Crystal	System	Functional	Remark	Nuclear quadrupole coupling constant C_Q of ⁷¹Ga [MHz]	η_Q
amorphous phase of InGaZnO4 (270 K/ps quench)	Ga atom (bonded to 4 O at 1.80 to 1.89 Å), pristine, quenched model 4	r2SCAN meta-GGA	such values missed their lab check; a learned potential made the glass; the sign means little, as η is near 1	12.3	0.98